RhKCs2H6 in Fm-3m / r2SCAN shifted to the HSE06 gap / onset of direct absorption at 10 per μm: 5.10 eV / direct absorption at 589 nm: 0.00 per μm / efficiency of an ideal solar cell 0.5 μm thick by direct absorption: 0.0 %
Rb6O5PCl in F-43m / r2SCAN shifted to the HSE06 gap / onset of direct absorption at 10 per μm: 3.98 eV / direct absorption at 589 nm: 0.00 per μm / efficiency of an ideal solar cell 0.5 μm thick by direct absorption: 3.2 %
WCoSrBaO6 in R3m / r2SCAN+U shifted to the HSE06 gap / onset of direct absorption at 10 per μm: 4.04 eV / direct absorption at 589 nm: 0.00 per μm / efficiency of an ideal solar cell 0.5 μm thick by direct absorption: 0.9 %
spinel ZnIn2O4 in Fd-3m / r2SCAN shifted to the HSE06 gap / onset of direct absorption at 10 per μm: 3.97 eV / direct absorption at 589 nm: 0.00 per μm / efficiency of an ideal solar cell 0.5 μm thick by direct absorption: 1.9 %
GaLaCs2Cl6 in Fm-3m / r2SCAN+rVV10 shifted to the HSE06 gap / onset of direct absorption at 10 per μm: 4.46 eV / direct absorption at 589 nm: 0.00 per μm / efficiency of an ideal solar cell 0.5 μm thick by direct absorption: 0.0 %
KTaO3 in Pm-3m / r2SCAN shifted to the HSE06 gap / onset of direct absorption at 10 per μm: 4.44 eV / direct absorption at 589 nm: 0.00 per μm / efficiency of an ideal solar cell 0.5 μm thick by direct absorption: 0.0 %
MnCaCs2F6 in Fm-3m / r2SCAN+U shifted to the HSE06 gap / onset of direct absorption at 10 per μm: 9.22 eV / direct absorption at 589 nm: 0.00 per μm / efficiency of an ideal solar cell 0.5 μm thick by direct absorption: 0.0 %
AgSe2Br6 in P-1 / r2SCAN+rVV10 shifted to the HSE06 gap / onset of direct absorption at 10 per μm: 0.89 eV / efficiency of an ideal solar cell 0.5 μm thick by direct absorption: 19.4 %
Rh2CaO4 in Fd-3m / r2SCAN shifted to the HSE06 gap / onset of direct absorption at 10 per μm: 3.58 eV / direct absorption at 589 nm: 0.00 per μm / efficiency of an ideal solar cell 0.5 μm thick by direct absorption: 1.6 %
ScLiRb2Br6 in Fm-3m / r2SCAN+rVV10 shifted to the HSE06 gap / onset of direct absorption at 10 per μm: 4.74 eV / direct absorption at 589 nm: 0.00 per μm / efficiency of an ideal solar cell 0.5 μm thick by direct absorption: 0.0 %
Ba2HoNbO6 in Fm-3m / r2SCAN shifted to the HSE06 gap / onset of direct absorption at 10 per μm: 4.92 eV / direct absorption at 589 nm: 0.00 per μm / efficiency of an ideal solar cell 0.5 μm thick by direct absorption: 0.0 %
Tl2K2S3 in C2/m / r2SCAN+rVV10 shifted to the HSE06 gap / onset of direct absorption at 10 per μm: 1.35 eV / efficiency of an ideal solar cell 0.5 μm thick by direct absorption: 25.5 %
Cs2PaI6 in Fm-3m / r2SCAN+rVV10 shifted to the HSE06 gap / onset of direct absorption at 10 per μm: 5.13 eV / direct absorption at 589 nm: 0.00 per μm / efficiency of an ideal solar cell 0.5 μm thick by direct absorption: 0.1 %
CrK2RbH6 in Fm-3m / r2SCAN shifted to the HSE06 gap / onset of direct absorption at 10 per μm: 5.93 eV / direct absorption at 589 nm: 0.00 per μm / efficiency of an ideal solar cell 0.5 μm thick by direct absorption: 0.0 %
Sr10Al2ClF25 in Fd-3m / r2SCAN shifted to the HSE06 gap / onset of direct absorption at 10 per μm: 9.53 eV / direct absorption at 589 nm: 0.00 per μm / efficiency of an ideal solar cell 0.5 μm thick by direct absorption: 0.0 %
PuGeF6 in Fm-3m / r2SCAN shifted to the HSE06 gap / onset of direct absorption at 10 per μm: 2.90 eV / direct absorption at 589 nm: 0.00 per μm / efficiency of an ideal solar cell 0.5 μm thick by direct absorption: 6.7 %
GdNaCs2At6 in Fm-3m / r2SCAN+rVV10 shifted to the HSE06 gap / onset of direct absorption at 10 per μm: 4.50 eV / direct absorption at 589 nm: 0.00 per μm / efficiency of an ideal solar cell 0.5 μm thick by direct absorption: 1.1 %
AgNaK2F6 in Fm-3m / r2SCAN shifted to the HSE06 gap / onset of direct absorption at 10 per μm: 3.16 eV / direct absorption at 589 nm: 0.00 per μm / efficiency of an ideal solar cell 0.5 μm thick by direct absorption: 3.9 %
SiO2 in Ia-3d / r2SCAN shifted to the HSE06 gap / onset of direct absorption at 10 per μm: 9.44 eV / direct absorption at 589 nm: 0.00 per μm / efficiency of an ideal solar cell 0.5 μm thick by direct absorption: 0.0 %
Cs2KLuF6 in Fm-3m / r2SCAN shifted to the HSE06 gap / onset of direct absorption at 10 per μm: 10.45 eV / direct absorption at 589 nm: 0.00 per μm / efficiency of an ideal solar cell 0.5 μm thick by direct absorption: 0.0 %
FrCl in Fm-3m / r2SCAN+rVV10 shifted to the HSE06 gap / onset of direct absorption at 10 per μm: 6.53 eV / direct absorption at 589 nm: 0.00 per μm / efficiency of an ideal solar cell 0.5 μm thick by direct absorption: 0.0 %
cubic elpasolite HoNaRb2F6 / r2SCAN shifted to the HSE06 gap / onset of direct absorption at 10 per μm: 9.85 eV / direct absorption at 589 nm: 0.00 per μm / efficiency of an ideal solar cell 0.5 μm thick by direct absorption: 0.0 %
AcSbOS2 in P4/nmm / r2SCAN+rVV10 shifted to the HSE06 gap / onset of direct absorption at 10 per μm: 1.04 eV / direct absorption at 589 nm: 50 per μm / efficiency of an ideal solar cell 0.5 μm thick by direct absorption: 22.2 %
K2AtBr5 in P-1 / r2SCAN shifted to the HSE06 gap+SOC / onset of direct absorption at 10 per μm: 2.01 eV / efficiency of an ideal solar cell 0.5 μm thick by direct absorption: 18.8 %